Calculated properties

SevenNet-0 (machine-learned potential) predicts that BaRh<sub>3</sub>Sn<sub>2</sub> in P6/mmm, hexagonal (-2% biaxial strain in the (11-20) plane) has a cell volume per atom of 21.2 A^3/atom.

r²SCAN gives Hf<sub>2</sub>NbWC<sub>4</sub> in C2/m, monoclinic a cell volume per atom of 11.5 A^3/atom.

r²SCAN predicts that ZnHfS3 in R-3 (at 6 GPa) has a reciprocal of the direction-averaged inverse hole effective mass of 0.572 m0.

MACE-MPA-0 (machine-learned potential) gives NbCrW4CN5 in Pm a cell volume per atom of 9.9 A^3/atom.

LDA predicts that FeNiB<sub>2</sub> in Imma, orthorhombic has a magnetization M of 0.17 μB per atom.

r²SCAN gives cubic MoC in Fm-3m a cell volume per atom of 10.4 A^3/atom.

PBEsol gives Sr<sub>2</sub>CdSb<sub>2</sub> in Cmc2<sub>1</sub>, orthorhombic a θ<sub>D</sub> from elastic constants of 196.1 K.

SG4 gives Pd7AuAl8 in Cm a calculated E<sub>g</sub> of 0.00 eV.

DD-r2SCANH predicts that wurtz-stannite Cu<sub>2</sub>ZnSiS<sub>4</sub> (+1.5% uniaxial strain along [001]) has a strong optical absorption onset E<sub>onset</sub> at 10 μm⁻¹ of 4.032 eV, a 589 nm reflectivity of 19.53 %, a real refractive index (589 nm) of 2.584, an extinction coefficient at 589 nm of 0.000, a real refractive index (193 nm) of 2.751 and an extinction coefficient at 193 nm of 1.140.

PBEsol predicts that CsRbCdFeH<sub>6</sub> in P3m1, trigonal has a m<sub>e</sub>* of 1.66 m0.

MGGAC gives D022 NbAl<sub>3</sub> in I4/mmm, tetragonal (+0.75% shear strain between [100] and [001]) a DOS within ~0.2 eV of E<sub>F</sub> of 0.148 states/eV per atom.

HSE06+D3 predicts that C13H16Ru in P212121 (at 2 GPa) has a m<sub>e</sub>* of 3.26 m0.

PET-MAD-S 1.6+D3(BJ) (machine-learned potential) predicts that CI<sub>4</sub> in Fdd2, orthorhombic has a cell volume per atom of 37.8 A^3/atom.

PBEsol predicts that AuInTeSe in P4mm has a cell volume per atom of 23.8 A^3/atom.

HISS predicts that MnOs<sub>6</sub>Ga in P-6m2, hexagonal has a DOS within ~0.2 eV of E<sub>F</sub> of 0.664 states/eV per atom.

PBEsol gives AgMgPS<sub>2</sub>O<sub>2</sub> in C2, monoclinic a cell volume per atom of 18.3 A^3/atom.

PBEsol gives HfZrNbSb in I4/mmm, tetragonal a DOS within ~0.2 eV of E<sub>F</sub> of 0.620 states/eV per atom, a modulus of rigidity (Hill average) of 68.10 GPa, a Hill Young's modulus E<sub>H</sub> of 174.5 GPa, a C<sub>11</sub> of 245.4 GPa, a C<sub>12</sub> of 74.06 GPa and a C<sub>13</sub> of 81.49 GPa.

PBEsol+DMFT predicts that Heusler MnCo<sub>2</sub>Ge (+1.6% biaxial strain in the (001) plane, other dimensions held) has a maximum dynamically screened moment of a d shell in the paramagnetic state of 3.459 Bohr magnetons and a largest equal-time local magnetic moment of any d shell of 3.629 Bohr magnetons.

PBEsol predicts that NpFe2Ge2 in I4/mmm (remark: doubtful) has an E<sub>f</sub> of -0.14 eV atom⁻¹.

MACE-MPA-0 (machine-learned potential) gives Hf<sub>2</sub>PdN in Cmcm, orthorhombic an E<sub>f</sub> of -1.25 eV atom⁻¹.

PBEsol+D3(BJ) predicts that CH<sub>3</sub>BCl<sub>5</sub>NSi in P2<sub>1</sub>/m, monoclinic has a calculated min. direct gap of 4.984 eV.

LDA gives Pt<sub>3</sub>AgIn<sub>2</sub> in P4/mmm, tetragonal an E<sub>f</sub> of -0.29 eV atom⁻¹.

r²SCAN predicts that MnNiSi in P63/mmc (at 6 GPa) (remark: doubtful) has an orbital contribution to the magnetic moment of the most magnetic element of 0.003 Bohr magnetons.

DD-PBE0 predicts that monoclinic GdNbO<sub>4</sub> (+3% biaxial strain in the (001) plane) has a highest spin moment of any atom of 6.835 Bohr magnetons.

HSE06 gives Ag3PO4 in P-43n (+2.25% biaxial strain in the (001) plane) a calculated E<sub>g</sub> of 1.77 eV.

r²SCAN predicts that CoPdNi<sub>4</sub> in C2/m, monoclinic has a lowest zone-center optical phonon frequency (negative if imaginary) of 123.4 cm⁻¹.

r²SCAN predicts that Be5Fe in F-43m (spins alternating (001) planes) has a DOS within ~0.4 eV of E<sub>F</sub> of 0.392 states/eV per atom, a highest spin moment of any atom of 2.058 Bohr magnetons and a ΔE relative to the FM-initialized calculation of -53.60 meV per Fe atom.

LDA gives Fe<sub>4</sub>Co<sub>4</sub>PtNi in Amm2, orthorhombic (at 5 GPa) a magnetization M of 1.56 μB per atom.

PBEsol gives Cs<sub>2</sub>RbRhO<sub>6</sub> in Fm-3m, cubic (+1% biaxial strain in the (001) plane) an energy relative to the unstrained structure of 1.039 meV atom⁻¹ and an average in-plane stress (tensile positive) of 0.897 GPa.

HSE06 predicts that ordered Hg<sub>0.5</sub>Cd<sub>0.5</sub>S<sub>0.75</sub>Te<sub>0.25</sub> in P4mm, tetragonal has a DOS within ~0.2 eV of E<sub>F</sub> of 0.105 states/eV per atom.

PET-OMat-S (machine-learned potential) gives Hf<sub>2</sub>OCl<sub>5</sub> in I4/mmm, tetragonal (-1% biaxial strain in the (001) plane) an energy relative to the unstrained structure of 2.391 meV atom⁻¹ and an average in-plane stress (tensile positive) of -1.453 GPa.

MACE-MPA-0 (machine-learned potential) gives TaAu<sub>5</sub> in Cmmm, orthorhombic (remark: doubtful: it relaxed to a cell whose proportions differ from the given one's by over 8%) a modulus of rigidity (Hill average) of 27.81 GPa, a Hill Young's modulus E<sub>H</sub> of 78.60 GPa, a VRH Poisson's ratio of 0.413, a polycrystalline longitudinal sound velocity of 3.232 km/s, a polycrystalline shear wave velocity of 1.244 km/s and a θ<sub>D</sub> from elastic constants of 160.4 K.